At the rev-vdW-DF2//r2SCAN+rVV10 level, Zr(NEtMe)4 adsorbed on hydroxylated rutile SnO2(110), with 4.7 terminal OH and 4.7 bridging OH per nm² (coverage 0.58 per nm², reacted: ZrC12H33N4 (with H from the surface, on O)) (remark: not checked against measurements; depends on the slab's thickness; other products may be lower) shows a reactive adsorption energy from the gas (negative if exothermic) of -1.93 eV. At the RPBE-D3//r2SCAN+rVV10 level, WF6 on mixed Cl/NH-terminated β-Si3N4(0001), 6.0 Cl and 6.0 NH per nm² (coverage 0.67 per nm², reacted: split into WF5Cl (with Cl from the surface, unbound) and F (on Si), 1 W-F bond opened) (remark: not checked against measurements; other products may be lower) shows a reactive adsorption energy from the gas (negative if exothermic) of -0.53 eV. According to r2SCAN+rVV10, WCl5 adsorbed on GaN(0001), with OH on three in four of the top Ga atoms and H2O on the rest (coverage 0.95 per nm², reacted: split into WOCl4 (with O from the surface, unbound) and Cl (on Ga), 1 W-Cl bond opened) (remark: not checked against measurements; the slab has an unscreened polarization field; the surface is metastable, as it has a lower form; other products may be lower) has a reactive adsorption energy from the gas (negative if exothermic) of -2.25 eV. According to rev-vdW-DF2//r2SCAN+rVV10, BCl3/fluorinated rutile-GeO2(110) (F_t 5.6 nm⁻², F_br 5.6 nm⁻²) (coverage 0.93 per nm², reacted: split into BFCl2 (with F from the surface, unbound) and Cl (on Ge), 1 B-Cl bond opened) (remark: not checked against measurements; depends on the slab's thickness; other products may be lower) has a reactive adsorption energy from the gas (negative if exothermic) of -0.73 eV. At the rev-vdW-DF2//r2SCAN+rVV10 level, SiH2Cl2 adsorbed on fluorinated wurtzite ZnO(0001), with 5.6 bridging F per nm² (coverage 0.92 per nm², reacted: split into SiH2FCl (with F from the surface, unbound) and Cl (on Zn), 1 Si-Cl bond opened) (remark: not checked against measurements; the slab has an unscreened polarization field; other products may be lower) shows a reactive adsorption energy from the gas (negative if exothermic) of -1.64 eV. According to ωB97M-V//r2SCAN+rVV10, clean monoclinic HfO2(001) substrate after WCl5 adsorption (coverage 0.95 per nm², reacted: split into WCl4 (on Hf and O) and Cl (on Hf), 1 W-Cl bond opened) (remark: not checked against measurements; the surface is metastable, as it has a lower form; other products may be lower) has a reactive adsorption energy from the gas (negative if exothermic) of -5.13 eV. According to ωB97M-V//r2SCAN+rVV10, HNMe2 adsorbed on zinc-blende ZnS(110), with one H2S for each top Zn, a third of them split into SH and H (coverage 0.82 per nm², reacted: C2H8N (with H from the surface, unbound)) (remark: not checked against measurements; the surface is metastable, as it has a lower form; other products may be lower) has a reactive adsorption energy from the gas (negative if exothermic) of -1.22 eV. At the HSE06-D3//r2SCAN+rVV10 level, acetylacetone (enol) adsorbed on bare tetragonal SrTiO3(001), TiO2-ended (coverage 0.83 per nm², reacted: split into C5H7O2 (on Ti) and H (on O), 1 O-H bond opened) (remark: the real surface's reconstruction is left out; other products may be lower) shows a reactive adsorption energy from the gas (negative if exothermic) of -2.57 eV. According to vdW-DF2, the SiH2I2 adsorption complex on clean Ni(111) (coverage 1.20 per nm², reacted: split into SiH2 (on Ni) and 2 × I (on Ni), 2 I-Si bonds opened) (remark: the same calculation in r2SCAN+rVV10 missed its lab check; other products may be lower) has a reactive adsorption energy from the gas (negative if exothermic) of -2.48 eV. At the RPBE-D3//r2SCAN+rVV10 level, SiH2I2 adsorbed on bare GaAs(110) (coverage 0.74 per nm², reacted: split into SiH2I (on As) and I (on Ga), 1 I-Si bond opened) (remark: the same calculation in r2SCAN+rVV10 missed its lab check; other products may be lower) shows a reactive adsorption energy from the gas (negative if exothermic) of -1.57 eV. At the ωB97M-V//r2SCAN+rVV10 level, CoCp(CO)2 adsorbed on Ge(100)-(2×1), with one OH and one H on each dimer, and every OH on the same side of the row (coverage 0.78 per nm², reacted: CoC7H6O3 (with OH from the surface, on Ge)) (remark: not checked against measurements; other products may be lower) shows a reactive adsorption energy from the gas (negative if exothermic) of -0.92 eV. At the RPBE-D3//r2SCAN+rVV10 level, SiMe3(OMe) adsorbed on bare monoclinic ZrO2(-111) (coverage 0.75 per nm², reacted: split into SiC3H9 (on O) and CH3O (on Zr), 1 Si-O bond opened) (remark: not checked against measurements; other products may be lower) shows a reactive adsorption energy from the gas (negative if exothermic) of -1.80 eV. At the r2SCAN+rVV10 level, HCOOH adsorbed on F-terminated Si(100)-(2×1) with one F per dimer atom (coverage 0.85 per nm², reacted: 1 of its O on 1 Si, its C on 1 Si, inserted into a surface bond, and in the surface 1 Si-Si bond opened) (remark: not checked against measurements; other products may be lower) shows a reactive adsorption energy from the gas (negative if exothermic) of -1.45 eV. At the HSE06-D3//r2SCAN+rVV10 level, hexafluoroacetylacetone (enol form) adsorbed on clean MgO(100) (coverage 0.71 per nm², reacted: split into C5HO2F6 (on Mg) and H (on O), 1 O-H bond opened) (remark: not checked against measurements; other products may be lower) shows a reactive adsorption energy from the gas (negative if exothermic) of -2.12 eV. According to RPBE, B2H6 on bare θ-phase TaN(0001) terminating in Ta (coverage 1.12 per nm², reacted: split into BH (on Ta), 3 × H (on Ta) and BH2 (on Ta), 5 B-H bonds opened) (remark: the same calculation in r2SCAN+rVV10 missed its lab check; the surface is metastable, as it has a lower form) has a reactive adsorption energy from the gas (negative if exothermic) of -5.24 eV.